DFT results

A neutral O vacancy (V_O) in monoclinic ErAgW₂O₈ in C2/m, No. 12 (oxygen-rich environment) was studied in r2SCAN, where its formation energy equals 4.58 eV.

Within r2SCAN, a neutral Se vacancy (V_Se) in orthorhombic BaCu₂Se₂ in Pnma, No. 62 (selenium-rich environment) is found to have a formation energy of 3.09 eV.

A neutral Ni vacancy (V_Ni) in rhombohedral NiGe(BO₃)₂ in R3̄, No. 148 (nickel-rich environment) was studied in r²SCAN+U, where its formation energy equals 6.79 eV.

A neutral Mg vacancy (V_Mg) in tetragonal MgAuCd₂ in I4/mmm, No. 139 (magnesium-rich environment) was studied in r2SCAN, where its formation energy equals 0.18 eV.

Within r2SCAN, a neutral O vacancy (V_O) in monoclinic La₂HgO₄ in C2/m, No. 12 (oxygen-rich environment) is found to have a formation energy of 2.33 eV.

A neutral Mn vacancy (V_Mn) in trigonal PbMnTeO₆ in P312, No. 149 (manganese-rich environment) was studied in r²SCAN+U, where its formation energy equals 9.89 eV.

A neutral Te vacancy in NaCuTe in P4/nmm (Te-rich) was studied in r²SCAN+rVV10, where its formation energy equals 2.54 eV.

A neutral Ag vacancy (V_Ag) in monoclinic Ag₂MgSiSe₄ in Pc, No. 7 (silver-rich environment) was studied in r²SCAN+rVV10, where its formation energy equals 0.86 eV.

A neutral O vacancy (V_O) in rhombohedral SmCuO₂ in R3̄m, No. 166 (oxygen-rich environment) was studied in HSE06, where its formation energy equals 5.27 eV.

Within r2SCAN, a neutral Al vacancy in Al2TeSe2 in I41md (Al-rich) is found to have a formation energy of 3.67 eV.

A neutral Ti vacancy (V_Ti) in orthorhombic YTi₂O₅ in Pmn2₁, No. 31 (titanium-rich environment) was studied in r²SCAN+U, where its formation energy equals 3.42 eV.

Within r²SCAN+rVV10, a neutral S vacancy in ScSbS3 in Pnma (S-rich) is found to have a formation energy of 2.11 eV.